Compound & Space group & System & Method & Remark & Theoretical band-gap energy [eV] & experimental value \\
\hline
CsVCl6 & C2/m & - & PBEsol & - & 0.77 & - \\
CdGeO$_{4}$Zn & Imma & - & evGW0@PBEsol & - & 2.14 & - \\
Cd$_{2}$SiTe$_{4}$ & I$\bar{4}$2m & - & DD-r2SCANH & - & 2.57 & - \\
cubic CW & - & using the TiC cell parameters & HSE06 & - & 0.00 & unstrained CW (cubic, Fm-3m): band gap = 0 eV (a metal, no gap) \\
Rb2LiYCl6 & Fm-3m & - & mBEEF & - & 5.77 & - \\
O$_{12}$TeY$_{6}$ & R$\bar{3}$ & - & HSEsol & - & 4.97 & - \\
AlIn$_{2}$N$_{3}$ & P$\bar{3}$m1 & - & PBEsol & - & 1.16 & - \\
CoCu2In2 & P3m1 & at 4 GPa & HSE12s & doubtful: the cell isn't fully relaxed & 0.00 & - \\
Au$_{4}$H$_{4}$S$_{3}$Se & Cm & -2.4% (100) biaxial strain & ωB97X & - & 6.20 & - \\
GaMgS$_{4}$Sc & Imma & using the MgScInS$_{4}$ cell parameters & DD-RSH-CAM & - & 1.72 & - \\
IrNi$_{3}$Y$_{2}$ & R$\bar{3}$m & using the Sc$_{2}$IrNi$_{3}$ cell parameters & r2SCAN & - & 0.00 & - \\
Li4BaP2 & R-3m & on the lattice of Li4BaAs2 & GW (G0W0@PBEsol) & - & 1.50 & - \\
As$_{2}$GaIn$_{3}$Sb$_{2}$ & Pmm2 & - & HISS & - & 0.31 & - \\
BaNiZn & P$\bar{6}$m2 & - & HSE06 & - & 0.00 & - \\
Sc$_{2}$Se$_{4}$Zr & Cmmm & - & HISS & - & 0.00 & - \\
h-BN & P6$_{3}$/mmc & at 6 GPa & DD-RSH-CAM & - & 6.36 & BN (hexagonal, P63/mmc) at ambient pressure: band gap = 6.4 eV (approximate) \\
AsMo & P$\bar{6}$m2 & under uniaxial strain of -3% in the [0001] direction & HSEsol+SOC & - & 0.00 & - \\
CuPtW & P4/nmm & +1% (110) biaxial strain & r2SCAN+D3(BJ)+SOC & - & 0.00 & - \\
HgMgO$_{2}$ & R$\bar{3}$m & at 16 GPa & evGW0@r2SCAN & - & 2.76 & - \\
CuInSb & P2$_{1}$/m & - & HSEsol & - & 0.00 & - \\
CaPt$_{3}$SrZn & R3m & at 10 GPa & HSE06 & - & 0.00 & - \\
BaO & P6$_{3}$mc & using the PbO cell parameters & HSE06 & - & 3.34 & unstrained BaO (NaCl structure, Fm-3m): band gap = 3.98 eV (2 K, direct, at X) \\
Al$_{4}$GaN$_{5}$ & Immm & under uniaxial strain of -1.5% in the [010] direction & HSE06 & - & 4.63 & - \\
AlInN$_{4}$Sc$_{2}$ & Pm & under uniaxial strain of -1% in the [010] direction & HSE06 & - & 3.00 & - \\
Ga$_{6}$N$_{8}$SnZn & P$\bar{4}$2m & - & HISS & - & 2.89 & - \\
Ag$_{2}$BaSn$_{2}$ & I4/mmm & +1.5% biaxial strain in (100), no Poisson relaxation & HSE06 & - & 0.00 & - \\
RbLiWO4 & I-4 & -3.6% uniaxial strain along [001], other dimensions held & r2SCAN0 & - & 7.76 & - \\
AlIn$_{2}$P$_{3}$ & P$\bar{3}$m1 & - & HSE06 & - & 0.00 & - \\
Ir & - & +1.6% biaxial strain in (111), no Poisson relaxation & LDA & - & 0.00 & unstrained Ir (fcc, Fm-3m): band gap = 0 eV (a metal, no gap) \\
Sr2PbO4-type Cd$_{2}$O$_{4}$Sn & - & - & HSE06 & - & 2.05 & - \\
MgO$_{6}$Sc$_{2}$Sn & R3 & at 12 GPa & PBEsol & - & 4.17 & - \\
chalcopyrite GeMgP$_{2}$ & - & - & HSE06 & - & 2.12 & GeMgP2 (sphalerite, F-43m): band gap = 2.0 eV \\